Crystal  Symmetry  Case  Method  Result  experiment
monoclinic Ni3Se4  -  S_Se defect (5-fold site), 12.5% S doping  DFT-r2SCAN  lattice constant a 11.97 Å; lattice constant b 3.586 Å; lattice constant c 6.113 Å; mean distance from the doped site to its 5 nearest neighbours 2.382 Å; change in volume per atom -1.935 %  -
barium titanium oxide BaTiO3  Cmm2  +3% biaxial strain in the (110) plane  DFT-PBE  lattice constant a 5.576 Å; lattice constant b 5.821 Å; lattice constant c 4.354 Å  -
gallium arsenide GaAs  -  -  DFT-PBEsol  lattice constant a 5.661 Å; density 5.295 g/cm³; mean distance to the nearest neighbour 2.451 Å; mean distance from As to its 4 nearest neighbours 2.451 Å  a = 5.653 Å (cubic), density 5.32 g/cm³ (cubic, 298 K)
WCSe  Pmn21  -  PBE+D3(BJ)  lattice constant a 3.166 Å; lattice constant c 4.530 Å; density 10.05 g/cm³; mean distance to the nearest neighbour 2.025 Å; mean spacing of the layers 6.330 Å  -
Rh3Si2  P-3m1  -  DFT-PBEsol  lattice constant a 3.967 Å; lattice constant c 5.071 Å; density 8.768 g/cm³; mean distance to the nearest neighbour 2.404 Å; shortest distance between two atoms 2.379 Å  -
ScZnAlO4  R3m  -  DFT-PBEsol  lattice constant a 3.218 Å; lattice constant c 25.27 Å; density 4.425 g/cm³; mean distance to the nearest neighbour 1.926 Å; shortest distance between two atoms 1.858 Å  -
sodium bismuth sulfide NaBiS2  Fdd2  -  DFT-PBEsol  lattice constant a 7.948 Å; lattice constant b 11.62 Å; lattice constant c 7.951 Å; density 5.356 g/cm³; mean distance to the nearest neighbour 2.756 Å; shortest distance between two atoms 2.738 Å  -
ordered Cd0.5Zn0.5In2O4  F-43m  N_O defect (next to 1 Cd and 3 In), 6.25% N doping  DFT-PBEsol  lattice constant a 9.088 Å; mean distance from the doped site to its 4 nearest neighbours 2.161 Å; change in volume per atom 0.329 %  -
ordered Cd0.5Zn0.5S0.5Se0.5  P3m1  with -1.5% equibiaxial strain parallel to (0001) in the ordered crystal's frame  DFT (LDA)  lattice constant a 3.895 Å; lattice constant c 6.760 Å  -
TaNbCo4  F-43m  -  DFT-PBEsol  lattice constant a 6.653 Å  -
Fe-Co-Pt compound Fe2CoPt  Immm  -  DFT-PBE  lattice constant a 2.894 Å; lattice constant b 4.252 Å; lattice constant c 8.337 Å; density 11.84 g/cm³; mean distance to the nearest neighbour 2.481 Å; shortest distance between two atoms 2.450 Å  -
niobium tungsten sulfide NbWS4  P1  -  PBE+D3(BJ)  lattice constant a 3.230 Å; lattice constant b 5.606 Å; lattice constant c 6.167 Å; density 6.319 g/cm³; mean distance to the nearest neighbour 2.417 Å; mean distance from Nb to its 6 nearest neighbours 2.449 Å  -
nickel silicide Ni7Si4  P-6m2  -  DFT-PBEsol  lattice constant a 3.822 Å; lattice constant c 9.697 Å  -
4H-SnS2  P63mc  -  PBE+D3(BJ)  lattice constant a 3.664 Å; lattice constant c 11.61 Å  a = 3.65, c = 11.8 Å (berndtite-4H)
ordered W0.75Mo0.25O3  P4mm  -  DFT-PBEsol  lattice constant a 5.320 Å; lattice constant c 7.877 Å  -
Mo-Ru compound MoRu  P-6m2  -  DFT-PBE  lattice constant a 2.767 Å; lattice constant c 4.445 Å  -